Task: estimate the MN12-SX result for ordered GaTe0.5S0.5 (R3m, rhombohedral) (under an applied pressure of 4 GPa).
Answer: computed lowest direct bandgap 1.314 eV

Q: What does r2SCAN meta-GGA give for zinc-blende ZnS (F-43m) (+1% biaxial strain in the (111) plane)?
A: The computed lowest direct bandgap is 2.593 eV.
When unstrained ZnS (sphalerite, F-43m) is measured, the band gap is 3.6 eV (at Γ).

Q: What does HSE06 hybrid DFT give for AgGaCl3Br (P1, triclinic) (+1% axial strain in the [100] direction)?
A: The computed lowest direct bandgap is 4.744 eV.

Q: What does HSE06 hybrid DFT give for Sr2OI2 (Ibam, orthorhombic)?
A: The computed lowest direct bandgap is 4.436 eV.